Simulation summary

HSE06 hybrid DFT gives gamma-BaAlF5 (P21) a computed least direct gap of 9.79 eV.

HSEsol predicts that TiGe2O6 (P42/mnm) has a computed least direct gap of 3.27 eV, a computed band gap with spin-orbit coupling of 3.27 eV, a density of 5.65 g/cm³ and an energy above competing phases of 38 meV/atom.

r2SCANh gives HgCdTeSe (R3m) a computed least direct gap of 0.45 eV, a density of 6.76 g/cm³ and an energy above competing phases of 41 meV/atom.

HSE06 hybrid DFT gives AgMnF4 (P21/c) a computed least direct gap of 3.64 eV, a density of 4.58 g/cm³ and an energy above competing phases of -11 meV/atom.

HSE06 hybrid DFT predicts that In3VO7 (Cmcm) has a computed least direct gap of 2.80 eV.

HSE06 hybrid DFT gives TbBiSe3 (Pnma) (remark: 4f levels left out) a computed least direct gap of 1.99 eV.

r2SCAN meta-GGA predicts that BiScSe3 (P21/m) has a computed least direct gap of 1.52 eV.

PBE0 gives Ba2CoZr3F20 (P1) a computed least direct gap of 3.75 eV, a density of 4.14 g/cm³ and an energy above competing phases of 46 meV/atom.